DFT results

compound  space group  functional  result
Ge₃La₅N₉  Aea2  r2SCAN with spin–orbit coupling  VB spin splitting 0.00 meV; SOC-induced conduction-band spin splitting 0.00 meV
Se₂W  P6̄m2  r2SCAN with spin–orbit coupling  VB spin splitting 0.00 meV; SOC-induced conduction-band spin splitting 82 meV
C₁₈H₃₄N₄O₆  P1̄  r2SCAN with spin–orbit coupling  VB spin splitting 0.00 meV; valence-band linear Rashba/Dresselhaus spin-splitting coefficient 0.00 eV Å; SOC-induced conduction-band spin splitting 0.00 meV; linear spin-splitting coefficient of the conduction band 0.00 eV Å
CaO₁₃Si₃Y₄  P6₃  r2SCAN with spin–orbit coupling  VB spin splitting 0.00 meV; SOC-induced conduction-band spin splitting 0.00 meV
In₂S₃TeZn  P2/m  r2SCAN with spin–orbit coupling  VB spin splitting 0.00 meV; valence-band linear Rashba/Dresselhaus spin-splitting coefficient 0.00 eV Å; SOC-induced conduction-band spin splitting 0.00 meV; linear spin-splitting coefficient of the conduction band 0.00 eV Å
AgFRaTe  P4/nmm  r2SCAN with spin–orbit coupling  VB spin splitting 0.00 meV; valence-band linear Rashba/Dresselhaus spin-splitting coefficient 0.00 eV Å; SOC-induced conduction-band spin splitting 0.00 meV; linear spin-splitting coefficient of the conduction band 0.00 eV Å
Na2ZnSiS4  I-4  r2SCAN with spin–orbit coupling  VB spin splitting 0.00 meV; SOC-induced conduction-band spin splitting 0.00 meV
BeC₄O₄·4H₂O  Cmcm  r2SCAN with spin–orbit coupling  VB spin splitting 0.00 meV; valence-band linear Rashba/Dresselhaus spin-splitting coefficient 0.00 eV Å; SOC-induced conduction-band spin splitting 0.00 meV; linear spin-splitting coefficient of the conduction band 0.00 eV Å
PbInBr2F  Pmmn  r2SCAN with spin–orbit coupling  VB spin splitting 0.00 meV; valence-band linear Rashba/Dresselhaus spin-splitting coefficient 0.00 eV Å; SOC-induced conduction-band spin splitting 0.00 meV; linear spin-splitting coefficient of the conduction band 0.00 eV Å
In₂Mg₂S₄Se  P3̄m1  r2SCAN with spin–orbit coupling  VB spin splitting 0.00 meV; valence-band linear Rashba/Dresselhaus spin-splitting coefficient 0.00 eV Å; SOC-induced conduction-band spin splitting 0.00 meV; linear spin-splitting coefficient of the conduction band 0.00 eV Å
Rh2O3(II)-type In₂O₃  -  r2SCAN with spin–orbit coupling  VB spin splitting 0.00 meV; valence-band linear Rashba/Dresselhaus spin-splitting coefficient 0.00 eV Å; SOC-induced conduction-band spin splitting 0.00 meV; linear spin-splitting coefficient of the conduction band 0.00 eV Å
C₁₅H₁₀F₃N₅O₂  P1̄  r2SCAN with spin–orbit coupling  VB spin splitting 0.00 meV; valence-band linear Rashba/Dresselhaus spin-splitting coefficient 0.00 eV Å; SOC-induced conduction-band spin splitting 0.00 meV; linear spin-splitting coefficient of the conduction band 0.00 eV Å
AlPO4  P63mc  r2SCAN with spin–orbit coupling  VB spin splitting 0.00 meV; SOC-induced conduction-band spin splitting 0.00 meV
rock-salt CsH  Fm3̄m  r2SCAN with spin–orbit coupling  VB spin splitting 0.00 meV; valence-band linear Rashba/Dresselhaus spin-splitting coefficient 0.00 eV Å; SOC-induced conduction-band spin splitting 0.00 meV; linear spin-splitting coefficient of the conduction band 0.00 eV Å
AgInTe2  Pna21  r2SCAN with spin–orbit coupling  VB spin splitting 0.00 meV; valence-band linear Rashba/Dresselhaus spin-splitting coefficient 0.14 eV Å; SOC-induced conduction-band spin splitting 0.00 meV; linear spin-splitting coefficient of the conduction band 0.23 eV Å
AgCe₂Na₃Se₆  C2/m  r2SCAN with spin–orbit coupling  VB spin splitting 0.00 meV; valence-band linear Rashba/Dresselhaus spin-splitting coefficient 0.00 eV Å; SOC-induced conduction-band spin splitting 0.00 meV; linear spin-splitting coefficient of the conduction band 0.00 eV Å
CuFSSr  P4/nmm  r2SCAN with spin–orbit coupling  VB spin splitting 0.00 meV; valence-band linear Rashba/Dresselhaus spin-splitting coefficient 0.00 eV Å; SOC-induced conduction-band spin splitting 0.00 meV; linear spin-splitting coefficient of the conduction band 0.00 eV Å
N₄O₃Si₃Y₂ melilite  -  r2SCAN with spin–orbit coupling  VB spin splitting 0.00 meV; SOC-induced conduction-band spin splitting 0.00 meV
PbRhIO6  P312  r2SCAN with spin–orbit coupling  VB spin splitting 170 meV; SOC-induced conduction-band spin splitting 380 meV
Ag₂Bi₃NaS₆  C2/m  r2SCAN with spin–orbit coupling  VB spin splitting 0.00 meV; valence-band linear Rashba/Dresselhaus spin-splitting coefficient 0.00 eV Å; SOC-induced conduction-band spin splitting 0.00 meV; linear spin-splitting coefficient of the conduction band 0.00 eV Å
Lu₂O₁₃Te₅  P1̄  r2SCAN with spin–orbit coupling  VB spin splitting 0.00 meV; valence-band linear Rashba/Dresselhaus spin-splitting coefficient 0.00 eV Å; SOC-induced conduction-band spin splitting 0.00 meV; linear spin-splitting coefficient of the conduction band 0.00 eV Å
LiTlAgBr3  P21/m  r2SCAN with spin–orbit coupling  VB spin splitting 0.00 meV; valence-band linear Rashba/Dresselhaus spin-splitting coefficient 0.00 eV Å; SOC-induced conduction-band spin splitting 0.00 meV; linear spin-splitting coefficient of the conduction band 0.00 eV Å
MgO₆V₂  Amm2  r2SCAN with spin–orbit coupling  VB spin splitting 0.00 meV; SOC-induced conduction-band spin splitting 0.00 meV
IrBr2Cl  C2/m  r2SCAN with spin–orbit coupling  VB spin splitting 0.00 meV; valence-band linear Rashba/Dresselhaus spin-splitting coefficient 0.00 eV Å; SOC-induced conduction-band spin splitting 0.00 meV; linear spin-splitting coefficient of the conduction band 0.00 eV Å